Simulation summary

We ran DFT (r2SCAN) on cleavage on the (0001) plane of VSi2 (space group P6222) (C40 structure, cut between atomic planes 2.11 Å apart, with V and Si outermost on both sides) (remark: r2SCAN probably overstates the clean faces' magnetism) and found that its maximum local magnetic moment at a rigid opening of 1.9 Å is 1.33 μ_B, its maximum local magnetic moment at a rigid opening of 2.6 Å is 1.32 μ_B, its maximum local magnetic moment at a rigid opening of 3.6 Å is 1.30 μ_B and its maximum local magnetic moment at large rigid separation is 1.29 μ_B. When the band of the O-H stretch of weakly hydrogen-bonded OH bonded to Si (the higher in wavenumber of 2 such; 2 modes per cell) at the reacting site before the step O-H* + Hf(NEt2)4 → O-Hf(NEt2)3* + HNEt2 on alpha-cristobalite SiO2 (101) surface carrying 4.9 × 10¹⁴ single silanols/cm² (supercell cross-section 1.6 nm²) is calculated with DFT (PBEsol) (remark: such values missed their lab check in r2SCAN+rVV10), the harmonic band position averaged over modes with intensities as weights is 3588 cm^-1. We ran r2SCAN+rVV10//rev-vdW-DF2 on bond cleavage in SiI3N(CH3)2* yielding N(CH3)2* and SiI3* on a hexagonal MoSi2(10-11) surface terminated by Si atoms (remark: the same calculation in rev-vdW-DF2 missed its lab check) and found that its activation energy from the adsorbed reactant is 1.40 eV and its transition-state energy referenced to the vapor-phase reactant is 0.54 eV. We ran binary-encounter-Bethe (BEB) theory on G0W0 levels//ωB97X-D3(BJ) on gaseous Rh(Me-amd)(CO)2 (name: dicarbonyl(N,N'-dimethylacetamidinato)rhodium) (remark: not checked against measurements) and found that its maximum total ionisation cross section by electron impact is 28.4 Å² and its electron energy at the ionization cross section maximum is 79 eV.